Computed values

When Cd2 In3 (I-43d) is calculated with r2SCAN, the spectral bandwidth of optical hyperbolicity is 0.00 eV, the metric chroma (C*) is 1, the L* is 94, the a* is 0.00, the CIE 1976 colour parameter b* is 1 and the lowest of the three principal plasma energies is 4.35 eV. When Co3 Ge1 Si5 (P-3m1) is calculated with r2SCAN, the spectral bandwidth of optical hyperbolicity is 0.00 eV, the metric chroma (C*) is 11, the L* is 61, the a* is 5, the CIE 1976 colour parameter b* is -10 and the lowest of the three principal plasma energies is 5.25 eV. We ran r2SCAN on Au3 Li4 Pd1 (Im-3m) and found that its spectral bandwidth of optical hyperbolicity is 0.00 eV, its metric chroma (C*) is 4, its L* is 90, its a* is 2, its CIE 1976 colour parameter b* is 3 and its lowest of the three principal plasma energies is 6.80 eV. We ran r2SCAN on MgIrB (P6222) and found that its spectral bandwidth of optical hyperbolicity is 0.00 eV, its metric chroma (C*) is 1, its L* is 74, its a* is 1, its CIE 1976 colour parameter b* is 0.0 and its lowest of the three principal plasma energies is 2.06 eV. When Se2 Ta1 Tl3 (R3m) is calculated with r2SCAN+rVV10, the spectral bandwidth of optical hyperbolicity is 0.00 eV, the metric chroma (C*) is 8, the L* is 77, the a* is 1, the CIE 1976 colour parameter b* is 8 and the lowest of the three principal plasma energies is 1.74 eV. When CsCl-type LuCu is calculated with r2SCAN+rVV10, the spectral bandwidth of optical hyperbolicity is 0.00 eV, the metric chroma (C*) is 20, the L* is 75, the a* is 14, the CIE 1976 colour parameter b* is 15 and the lowest of the three principal plasma energies is 5.75 eV. When Au3 Cs1 (R-3m) is calculated with r2SCAN, the spectral bandwidth of optical hyperbolicity is 1.25 eV, the metric chroma (C*) is 4, the L* is 74, the a* is 3, the CIE 1976 colour parameter b* is 3 and the lowest of the three principal plasma energies is 2.14 eV. When Cu1 In4 Pd3 (Im-3m) is calculated with r2SCAN, the spectral bandwidth of optical hyperbolicity is 0.00 eV, the metric chroma (C*) is 6, the L* is 80, the a* is 1, the CIE 1976 colour parameter b* is 5 and the lowest of the three principal plasma energies is 7.44 eV. We ran r2SCAN on Mg4 Nb1 Rh5 (P4/m) and found that its spectral bandwidth of optical hyperbolicity is 0.00 eV, its metric chroma (C*) is 0.0, its L* is 78, its a* is 0.00, its CIE 1976 colour parameter b* is 0.0 and its lowest of the three principal plasma energies is 4.17 eV. When La2 O1 Sc2 (P4/mmm) is calculated with r2SCAN, the spectral bandwidth of optical hyperbolicity is 0.00 eV, the metric chroma (C*) is 4, the L* is 79, the a* is 4, the CIE 1976 colour parameter b* is 1 and the lowest of the three principal plasma energies is 3.48 eV. When Ca1 I3 La1 Si1 (P3m1) is calculated with r2SCAN, the spectral bandwidth of optical hyperbolicity is 0.74 eV, the metric chroma (C*) is 6, the L* is 45, the a* is 1, the CIE 1976 colour parameter b* is -6 and the lowest of the three principal plasma energies is 0.00 eV. When Re2 Ti1 W1 (Fm-3m) is calculated with r2SCAN, the spectral bandwidth of optical hyperbolicity is 0.00 eV, the metric chroma (C*) is 4, the L* is 79, the a* is 3, the CIE 1976 colour parameter b* is 2 and the lowest of the three principal plasma energies is 3.92 eV.